InGaZnO4 in the amorphous phase, O atom (neighbours Zn at 2.02 Å (which has 4 O), In at 2.05 Å (5 O), In at 2.25 Å (5 O), In at 2.34 Å (6 O)), non-defective cell, melt-quench realization 5, spectrum broadened by 1 eV, photon energies calibrated using the experimental ZnO peak; r2SCAN with half a core hole (remark: not checked against measurements; a learned potential made the glass); cross section at the 1st of 3 maxima in the O K-edge NEXAFS spectrum 1.17 Mb; O K-edge absorption cross section at the 2nd of 3 peaks 1.02 Mb; O K-edge NEXAFS cross section at the 3rd of 3 maxima 0.55 Mb
CO/γ-TiAl(110) (Al-terminated); detailed balance with unit sticking on rev-vdW-DF2 (remark: this method missed its lab check on binding energies); log10 of the thermal desorption rate constant k_des in s⁻¹ at 200 °C -0.1; log10 of the thermal desorption rate constant k_des in s⁻¹ at 300 °C 2.8; log10 of the thermal desorption rate constant k_des in s⁻¹ at 400 °C 4.8
(0001) face of wurtzite-structure ZnO after hydroxylation, carrying 5.6 OH bridges per nm², O atom (in C5H7O2; bonded to C, and to Zn of the surface; one of 2 alike) of reacted acetylacetone (enol) (split into C5H7O2 (on Zn) and H (on O)), adsorbed at a surface density of 0.92 × 10¹⁴ per cm²; r2SCAN ΔSCF on r2SCAN+rVV10 geometries (remark: not checked against measurements; the slab has an unscreened polarization field; other products may be lower); core-level shift (CLS) of O 1s with respect to O bound to C in the free acetylacetone molecule -2.25 eV; initial-state part of the O 1s shift (relative to O bonded to C in gaseous Hacac) -0.84 eV; final-state (screening) part of the O 1s shift (relative to O bonded to C in gaseous Hacac) -1.41 eV
gas-phase reaction AlH3(NMe3) → AlH3 + NMe3; a collision-limit estimate on r2SCAN-D4//PBE0-D3(BJ) (remark: not checked against measurements); upper-limit estimate of log10(k_∞ / s⁻¹) at T = 200 °C 2.5; upper-limit estimate of log10(k_∞ / s⁻¹) at T = 300 °C 5.1; upper-limit estimate of log10(k_∞ / s⁻¹) at T = 400 °C 6.9
adsorbate-free Mo(110), surface Mo atom (bonded to H and 10 Mo, and to C of the adsorbate; level with the adsorbate-free surface's top heavy atom; one of 2 alike) beside the adsorbed product of the step NMe2* → MeN=CH2* + H* (earlier: NMe2 is adsorbed alone), adsorbed at a surface density of 0.89 × 10¹⁴ per cm²; r2SCAN on r2SCAN+rVV10 geometries (remark: the product may have lower forms); net Bader charge of the molybdenum atom in the ground state 0.15 e; Q_Bader of Mo (final state, incl. core-hole charge) -0.29 e; range of initial-state Mo 3d5/2 core-level shifts among like atoms (max − min) 0.12 eV
aqueous complexation reaction [Al(H2O)6]³⁺ + C5H8NO2⁻ = [Al(C5H9NO2)(OH)(H2O)4]²⁺ + H2O, ligand, in any protonation state: L-prolinate; ωB97M-V/SMD//B3LYP-D4 with 12 explicit outer waters (remark: this method missed its lab check; the method's mean absolute error on like measurements is 1.8 log units); lg K for complex formation at 25 °C 7.8; ΔG° of reaction at 25 °C -44.8 kJ mol⁻¹
aqueous equilibrium [TeO(OH)5]⁻ + C6H6O2 ⇌ [TeO(C6H4O2)(OH)3]⁻ + 2 H2O, ligand, in any protonation state: catecholate; LC-ωPBE-D3(BJ)/SMD//B3LYP-D4 with no outer waters (remark: not checked against measurements, and ωB97M-V/SMD's mean absolute error on binding constants is 8.1 log units); log K at 25 °C 5.4
ruthenium monoaluminide in Pm-3m, randomly distributed substitutional Cu on Ru sites, 11.8 defects per 100 lattice sites, i.e. 24% of the Ru sublattice, static lattice, directionally averaged; PBEsol + Kubo-Greenwood (remark: not checked against measurements); electrical resistivity in the T → 0 limit 56.4 uOhm cm; specific residual resistivity of the defects ρ_0/c 4.8 μΩ cm per % of sites
greenockite (cadmium monosulfide), Cl_S; r2SCAN+rVV10; QTAIM charge of the Cl atom with the defect in the +1 charge state -0.66 e
Al(CH3)2I(a) → Al(CH3)2(a) + I(a) on the Al-terminated (110) face of Al3Ti; rev-vdW-DF2 (remark: this method puts whole depositions too far uphill; an adsorbate has partly split); reaction energy with each species adsorbed separately -0.07 eV
Ag_1 on monolayer MoS2; transition-state theory on rev-vdW-DF2 with r2SCAN+rVV10's prefactor (remark: the same calculation in r2SCAN+rVV10 missed its lab check on barriers; only a scale, as the barrier is under 3 kT); rate constant k_hop(25 °C) per path, easiest direction 9e+10 s⁻¹; rate constant k_hop(100 °C) per path, easiest direction 1.4e+11 s⁻¹; rate constant k_hop(250 °C) per path, easiest direction 2.4e+11 s⁻¹; rate constant k_hop(400 °C) per path, easiest direction 3.2e+11 s⁻¹
gas-phase bond fission of MnI(CO)3 yielding Mn(CO)3 + I; r2SCAN-D4//ωB97X-D3(BJ) (remark: not checked against measurements; the double hybrid and the other functionals disagree; a ground state's spin is unsure); dissociation energy at 0 K 3.10 eV
bare TiN(100) versus amorphous Si3N4 with 4.3 NH2 and 4.3 NH per nm², initial uptake of bis(ethylcyclopentadienyl)ruthenium after the inhibitor hexanethiol (100 Pa; a full layer wherever it stays), precursor at 10 Pa; transition-state theory on optB88-vdW//r2SCAN+rVV10 (no better than guessing on published processes) (remark: r2SCAN+rVV10 missed its lab check on sticking probabilities; first steps on ideal surfaces, not a film's selectivity; one patch of a glass that a learned potential made; the slab has a lower form; this approach missed its lab check on selectivity; uptake on Si3N4 is rough; uptake on TiN(100) may be too low); decimal log of the ratio of uptake rates on TiN(100) and on Si3N4 at 150 °C -60.3; decimal log of the ratio of uptake rates on TiN(100) and on Si3N4 at 250 °C -48.7
gaseous triisopropoxooxovanadium (VO(OiPr)3), C atom (bonded to 3 H and C; one of 6 alike), one molecule in free space; r2SCAN ΔSCF on r2SCAN+rVV10 geometries (remark: its lab check passed, but lacked some of these elements); C 1s photoelectron peak position on a vacuum-referenced binding-energy scale calibrated with one experimental line 290.31 eV; carbon 1s core-electron binding energy shift (ΔCEBE) from C bonded to 4 H in gaseous CH4 -0.53 eV; initial-state C 1s chemical shift referenced to C bonded to 4 H atoms in the free CH4 molecule 0.30 eV; C 1s core-level shift minus its initial-state part, relative to C bonded to 4 H in gas-phase CH4 -0.83 eV
an isolated pair of neutral La and Os atoms, lowest electronic state found, relative to the separate atoms; scalar-relativistic CCSD(T) (remark: not checked against measurements; lacks spin-orbit coupling, which matters here); interaction energy ΔE_int at 1.1 Å 195.8 eV; interaction energy ΔE_int at 1.2 Å 119.6 eV; interaction energy ΔE_int at 1.3 Å 72.14 eV; interaction energy ΔE_int at 1.4 Å 42.27 eV; interaction energy ΔE_int at 1.5 Å 23.35 eV; interaction energy ΔE_int at 1.6 Å 11.42 eV
the aqueous cleavage of the Si-Si bond of SiH2(SiH3)-SiH3 (a cluster model of silicon) by F⁻ with NH4⁺, 3 further explicit waters, etchant at 1 mol/L, its parts already together, associative path; ωB97M-V/SMD//B3LYP-D4 (remark: this method missed its lab check; no saddle was found, so a constrained structure stands in for it); electronic energy of TS2 (Si–Si bond cleavage) relative to separated reactants 49.0 kJ mol⁻¹
clean ruthenium (0001) surface, reaction Hf(NMe2)4 → Hf(NMe2)3* + NMe2* (Hf(NMe2)4 = tetrakis(dimethylamido)hafnium) at a full inhibitor layer of isopropanol (bound by iPrOH → C3H7O* + ½ H2; 3.8 per nm²), less one molecule per cell,, in-plane cell area 1.57 nm², pressure of the gas 10 Pa; transition-state theory on optB88-vdW//r2SCAN+rVV10 (remark: not checked against measurements; no saddle was found; the inhibitors move aside, over an unknown barrier; the product can fall back, so it assumes a further step that takes 1 s; the products lie above the transition state; with estimated vibrations); log10(r_net / s⁻¹) per site at 150 °C, competing reactions neglected -21.7; log10(r_net / s⁻¹) per site at 250 °C, competing reactions neglected -21.4; log10(r_net / s⁻¹) per site at 350 °C, competing reactions neglected -21.1
gas-phase electron-impact dissociative ionization ReCl4 + e⁻ → Cl⁺ + ReCl3 + 2e⁻; PBE0-D3(BJ)//ωB97X-D3(BJ) (remark: not checked against measurements); thermochemical threshold E_th(0 K) 16.25 eV
a free-standing (110) film of 6 cation layers cut from tetragonal (P42/nmc) Hf0.5Zr0.5O2, indexed on a 3.6 × 3.6 × 5.2 Å cell, Hf and Zr in alternate planes, with 4 H2O taken up on each face per 26 Å² cell; r2SCAN+rVV10 (remark: not checked against measurements); deviation of the cation interplanar spacing d_1,2 from its bulk value (planes indexed from the surface, averaged over the two film surfaces) 0.1 %; deviation of the cation interplanar spacing d_2,3 from its bulk value (planes indexed from the surface, averaged over the two film surfaces) -0.3 %; deviation of the cation interplanar spacing d_3,4 from its bulk value (planes indexed from the surface, averaged over the two film surfaces) 0.1 %
gallium monoarsenide in F-43m, As_Ga at the As core of the 30° Shockley partial dislocation, Burgers vector 1/6⟨112⟩, line along ⟨110⟩, glide plane (111), core structure: glide set, with its core atoms paired along the line, one defect per 16.0 Å of line; r2SCAN meta-GGA; d_NN(As) at the dislocation core, q = 0 2.54 Å; net atomic charge of As at the dislocation core from Löwdin population analysis, charge state 0 0.18 e; separation between the most favourable binding site and the centre of the dislocation core in charge state 0 2.2 Å; percentage excess in Voronoi volume, in the pristine core, at its preferred site in charge state 0 8.0 %
amorphous indium zinc oxide with an atomic In:Zn ratio of 1:2, O atom (neighbours Zn at 2.02 Å (which has 4 O), Zn at 2.03 Å (4 O), In at 2.08 Å (4 O), In at 2.29 Å (6 O); 5.34 Å from the defect) at an O vacancy (charge +1; the missing O was bonded to 2 In and 2 Zn; nearest metals Zn at 2.1 Å, Zn at 2.2 Å, In at 2.3 Å, In at 2.6 Å and Zn at 3.3 Å); r2SCAN meta-GGA (remark: a learned potential made the glass; it may ionize in a larger cell; this form is never the stable one in HSE06); N_s↑ − N_s↓ in the atom's PAW sphere 0.004 electrons; n_p↑ − n_p↓ within the atomic PAW sphere 0.051 electrons
amorphous SiO2 with 4.1 OH per nm², reaction O-H* + AlMe2(OiPr) → O-AlMe(OiPr)* + CH4 (AlMe2(OiPr) = isopropoxodimethylaluminium) at a full inhibitor layer of (dimethylamino)trimethylsilane (bound by SiMe3(NMe2) + H* → SiC3H9* + C2H7N; 2.8 per nm²), 1.45 nm² cell; rev-vdW-DF2//r2SCAN+rVV10 (remark: not checked against measurements; one patch of a glass that a learned potential made; the slab has a lower form); ΔE_TS (vs. separated reactants) 0.50 eV; activation barrier relative to the adsorbed state 1.02 eV; inhibitor-induced shift in transition-state energy (inhibited minus uninhibited surface, each at its best site) 1.52 eV; reaction energy from the separated reactants to the adsorbed products -1.93 eV; reaction energy between isolated reactants and isolated products -1.78 eV
single Mo adatom on Cr-substituted Co(0001) (Cr in 1/4 of the top layer); r2SCAN+rVV10 (remark: not checked against measurements; the added element's arrangement is assumed); activation energy for adatom hopping along the easiest direction 0.460 eV
reaction AlH(Cp)* → Al(Cp)* + H* on Al/Co-terminated CoAl(110); rev-vdW-DF2 (remark: this method puts whole depositions too far uphill); reaction energy with each species adsorbed separately -0.37 eV
the aqueous oxidation of the Si-Si bond of SiF-Si at a corner of a ten-atom cage cut from silicon and capped with H, as on a (111) face (a cluster model of silicon) by HO2⁻, 3 further explicit waters, etchant at 1 mol/L, an alternative to the lowest path found, multistep oxidation; ωB97M-V/SMD//B3LYP-D4 (remark: this method missed its lab check); Gibbs free energy of activation ΔG‡ at 25 °C for the greatest climb from the reactants or any previously reached minimum 74.6 kJ mol⁻¹
ZrO2(-111) (monoclinic, clean surface), N atom (in C3H8N; bonded to 2 C, and to Zr of the surface) of the adsorbed product of the step Hf(NEtMe)4 → Hf(NEtMe)3* + NEtMe*, adsorbed at a surface density of 0.75 × 10¹⁴ per cm²; r2SCAN+rVV10 (remark: the product may have lower forms); min. N-C bond distance 1.44 Å; largest bond length d(N–C) 1.45 Å; r(N_ads–Zr_surf) 2.06 Å; vertical distance above the highest heavy atom of the adsorbate-free surface 1.3 Å
In2O3 in the amorphous phase, O atom (bonded to 3 In; 2.83 Å from the defect) at interstitial H (charge +1; as a hydroxyl; nearest metals In at 2.6 Å, In at 2.6 Å, In at 2.6 Å, In at 3.1 Å and In at 3.5 Å); LAK on r2SCAN geometries (remark: such values missed their lab check; a learned potential made the glass); ¹⁷O quadrupole coupling constant (C_Q) 4.65 MHz
the reaction CH3CCH* → CH3CC* + H* on Si-terminated tetragonal MoSi2(112); RPBE//rev-vdW-DF2; E_TS − E_IS, with the adsorbed reactant as initial state 0.97 eV; transition-state energy relative to the gas-phase reactant -0.30 eV
gaseous C4F10⁻, doublet, much stretched, anion of: decafluorobutane; ωB97X-D3(BJ); minimum Hirshfeld atomic spin population ρ_s(C) 0.01; highest C Hirshfeld spin population 0.46
N dangling bond bonded to two Si and one Ga, close to the interface of Si3N4 on polar GaN faces, 1.5 Å into the amorphous Si3N4 from interface 1, the Ga face, (0001), of GaN against Si3N4, total charge 0, reaction: N• + H2 → N-H + H; r2SCAN+rVV10 + transition-state theory with a kT/h prefactor (remark: one path at one site in one model; the released atom ends up bonded, not free; not checked against measurements); log10 of the ZPE-corrected reverse rate constant in s⁻¹ at 125 °C -7.7; log10 of the ZPE-corrected reverse rate constant in s⁻¹ at 400 °C 0.9
HfO2 on GaN(0001), model's only O atom bonded to five Hf in the amorphous HfO2 in a stack; PBEsol on HSE06 geometries (remark: atoms' shifts narrowly missed their lab check; one small model of the interface); initial-state O 1s BE shift vs. the mean BE inside a-HfO2 0.08 eV
•Si≡C_3 centre near the polar-face 4H-SiC/SiO2 interface, 0.8 Å into the 4H-SiC from interface 1, the Si face, (0001), of 4H-SiC against SiO2, total charge 0, reaction: Si-H → H in one of that atom's back bonds; r2SCAN + harmonic transition-state theory (remark: one path at one site in one model; only H's modes are counted; no tunnelling; the same calculation in HSE06 missed its lab check); k_H/k_D for the forward reaction at 125 °C 2.0; k_H/k_D for the forward reaction at 400 °C 1.6; reverse-rate isotope ratio, H over D, at T = 125 °C 2.2; reverse-rate isotope ratio, H over D, at T = 400 °C 1.7